## LaO13Pb4Sb3 (R3m, #160)
r2SCAN meta-GGA results
mean electron effective mass: 0.40 m_e

## CuSc2Zn16 (R3m, #160)
r2SCAN meta-GGA results
states at the Fermi level: 0.28 per eV per atom

## Li2O4SrZr (I-42m, #121)
r2SCAN meta-GGA results
distance to the next valence band: 0.05 eV

## As4HfNiPd3Ti2 (Pm, #6)
r2SCAN meta-GGA results
elastic constant (C46): -1.5 GPa

## K3At2Cl (P-3m1)
r2SCAN+rVV10 results
calculated band gap: 3.56 eV

## La5AuGe2 (I4/mcm)
r2SCAN meta-GGA results
field gradient Vzz (Ge): -4.22 ×10²¹ V/m²
field gradient's asymmetry (Ge): 0.39
quadrupole coupling size (Ge): 20.0 MHz
highest NQR line (Ge): 3.29 MHz

## Au5Cs7O2 (Immm, #71)
r2SCAN meta-GGA results
shear modulus: 8.2 GPa
Young's modulus: 21.2 GPa
Poisson ratio: 0.28
density: 6.44 g/cm³
hydrostatic bulk modulus: 16.0 GPa
universal anisotropy index: 0.71

## AuBaScTe3 (Pnma, #62)
r2SCAN+rVV10 results
volume: 30.4 Å³/atom

## PtRh6W (C2/m, #12)
r2SCAN meta-GGA results
absorption of a small sphere in water (400 to 700 nm): 7.6 μm²/μm³
absorption of a small sphere in water (700 to 1350 nm): 1.9 μm²/μm³

## Ta2WMo2Si3 (Ibam)
r2SCAN meta-GGA results
interband ε2 (3 eV): 17
interband ε2 (5 eV): 12

## Cs3Er2Se6Tb (C2/m, #12)
r2SCAN+rVV10 results
hole mass (along b): 0.54 m_e
hole mass (along a): 0.54 m_e
hole mass (normal to the ab plane): 4.0 m_e

## Sr2HoPaBi4 (P2/m)
r2SCAN+rVV10 results
electron density of states mass: 2.8 m_e
effective density of conduction states at 300 K: 1.2e+20 per cm³
distance to the next conduction band: 0.01 eV
hole mass: 0.52 m_e
hole density of states mass: 0.90 m_e
effective density of valence states at 300 K: 2.1e+19 per cm³

## BaO11Ti5 (P21/c, #14)
r2SCAN meta-GGA results
distance to the next valence band: 0.00 eV

## NbPtRh2 (P4/mmm, #123)
r2SCAN meta-GGA results
states at Fermi level with spin-orbit coupling: 0.73 per eV per atom
cohesive energy with spin-orbit coupling: 6.15 eV/atom

## Cr2La2O7Sr (I4/mmm, #139)
r2SCAN+U results
electron density of states mass: 1.1 m_e
effective density of conduction states at 300 K: 3e+19 per cm³
distance to the next conduction band of its spin: 0.63 eV
hole mass: 3.3 m_e
hole density of states mass: 5.2 m_e
effective density of valence states at 300 K: 2.9e+20 per cm³

## B4BiGa3O12 (R32, #155)
r2SCAN meta-GGA results
quadrupole coupling size (Ga): 4.47 MHz
highest NQR line (Ga): 2.44 MHz